Simulation summary

pristine (001) facet of m-HfO2, surface Hf atom (bonded to 6 O; 0.8 Å below the adsorbate-free surface's top heavy atom) beside intact adsorbed H2O2, coverage = 0.95/nm2
functional: HSE06 ΔSCF on r2SCAN+rVV10 geometries
remark: its lab check passed, but had no case like this; the surface is metastable, as it has a lower form; at best metastable, as a reacted form is lower; a bond of the surface opens; less sure for a transition metal in a compound
Hf 4f7/2 chemical shift referenced to the substrate's own Hf 4f7/2 line: -0.09 eV